{"formula": "Mo6BaTe6", "sg": "P-6", "xc": "r2SCAN+rVV10", "permittivity at 633 nm (ε1)": 16, "permittivity at 633 nm (ε2)": 9.6}